First-principles data

Crystal  Symmetry  System  observed  Theory  Remark  Computed band-gap energy [eV]
YNiPb  #194  -  -  HSE06 hybrid DFT  -  0.00
Ti2Ni7  Fmmm  -  -  r2SCAN+rVV10  -  0.00
Mn₂CoSn  #216  under an applied pressure of 20 GPa  -  HSE06 hybrid DFT  doubtful  0.00
Fe₃Pd₅  #65  nonmagnetic calculation  -  vdW-DF-cx  -  0.00
ScFe2Ga4  I4/mmm  at 8 GPa  -  MS0  -  0.00
C₂BrNO  #2  in the unit cell of C₂ClNO  -  r2SCAN+D3(BJ)  -  2.81
Ti₅In₄Ga  #123  +3% [110] uniaxial strain  -  r2SCAN-L  -  0.00
InAl₄N₄As  #82  -  -  HSE06 hybrid DFT  -  2.59
TiSnZrS₆  #163  in the unit cell of TiSnPtS₆  -  HSE06 hybrid DFT  -  1.19
Ru2PdSi2  P4/mbm  -  -  DFT (PBEsol)  -  0.00
NiCN₂ (nickel carbodiimide)  #63  -  -  HSE06 hybrid DFT  -  3.22
ZrVS₂Se₂  #187  in the unit cell of MoVS₂Se₂  -  rMS-RPBEl  -  0.00
BeCu2SiS4  I-4  -  -  HISS  -  3.53
Zr₃Te  #82  -  -  DFT-LDA  -  0.00
Bi₂Se₃ (bismuth selenide)  #12  under an applied pressure of 1 GPa  Bi2Se3 (tetradymite, R-3m) at ambient pressure: band gap = 0.27 eV (298 K)  vdW-DF2  -  0.24
C₃H₆N₁₀Se₃  #1  under an applied pressure of 2 GPa  -  v2-sregTM  -  0.26
Sc₆SeTe₈  #156  under biaxial strain of +2% in the (0001) plane, other dimensions fixed  -  HSE06 hybrid DFT  -  1.28
NiMoF₆  #148  -  -  evGW@r2SCAN  -  4.41
V3Rh2Pt  P4/mmm  -  -  rSCAN  -  0.00
TiNb₆Pb  #38  in the unit cell of TiNb₆Ga  -  SCAN+rVV10  -  0.00
Cd₃Zn₂Se₂Te₃  #44  -  -  MS1  -  0.86
In₂Al₆Sb₅As₃  #156  (0001) in-plane biaxial strain of -1.5%  -  M06-SX  -  0.47
9R-barium germanate  -  -  -  DSH  -  5.26
alpha-TeO2  P41212  +1% uniaxial strain along [001]  unstrained TeO2 (α, P41212): optical gap = 3.75 eV  HSE06 hybrid DFT  -  4.18
Ba₃SrTa₂O₉  #164  -  -  HSEsol  -  4.91
Mo2Se  P-3m1  -  -  HSE06 hybrid DFT  -  0.00
TiRu₆Ge₆  #191  -  -  HISS  -  0.00
Fe5CoNi  R3m  +4.5% biaxial strain in the (10-10) plane  -  DFT (PBEsol)  doubtful  0.00
C₁₄H₂₄Ge₂  #12  under an applied pressure of 2 GPa  -  sX-LDA  -  4.95
K2PdF3Cl  Amm2  -  -  HSE06 hybrid DFT  -  3.32
Ta₃Nb₂CN₄  #156  -  -  r2SCAN meta-GGA  -  0.00
Al2TeSe  P-6m2  on the lattice of Ga2TeSe  -  HSEsol  -  1.36